DFT results

Conduction electrons in MgLu2Ge2 in P4/mbm was studied in r2SCAN+SOC (remark: The undoped crystal's own electrons and holes change the coefficient by 10 μV/K or more up to 10²¹ per cm³ at 300 K, up to 10²¹ at 600 K and up to 10²¹ at 900 K, and the second set's often at heavier doping and lower temperature too. Those values, of which some even have their sign reversed, hang on the overlap, and on giving electrons and holes the same relaxation time. r2SCAN can close a real gap. HSE06 gives these bands no gap), where its thermopower at 300 K for a doping level of 1e+18 cm⁻³ equals 3 μV K⁻¹, its thermopower at 300 K for a doping level of 1e+19 cm⁻³ equals 3 μV K⁻¹, its thermopower at 300 K for a doping level of 1e+20 cm⁻³ equals 3 μV K⁻¹ and its thermopower at 300 K for a doping level of 1e+21 cm⁻³ equals 3 μV K⁻¹.